Within r²SCAN, Sc$_2$IrIn (Fm$\bar{3}$m) is found to have a formation energy of -0.73 eV/atom.
Within HSE, tetraindium triselenide (Pnnm) is found to have a calculated least direct gap of 0.61 eV. As measured, it has a band gap of 0.64 eV (orthorhombic, direct).
Within r²SCAN, the (010) wurtz-kesterite copper zinc silicon sulfide surface is found to have an ionization potential of 5.25 eV.
TlAgCdTe$_3$ (Cm) was studied in r²SCAN+rVV10 (remark: without scattering by electrons), where its lattice thermal conductivity along a at 300 K by the Boltzmann equation in r2SCAN equals 1.41 W/(m K), its lattice thermal conductivity along b at 300 K by the Boltzmann equation in r2SCAN equals 1.51 W/(m K), its lattice thermal conductivity along c at 300 K by the Boltzmann equation in r2SCAN equals 1.35 W/(m K), its mean lattice thermal conductivity with one isotope of each element at 300 K by the Boltzmann equation in r2SCAN equals 1.44 W/(m K) and its lattice thermal conductivity in its best direction at 300 K by the Boltzmann equation in r2SCAN equals 1.51 W/(m K).